Simulation summary

- FeKB3As (I4/mmm): r2SCAN meta-GGA magnetic moment per atom 0.00 μB/atom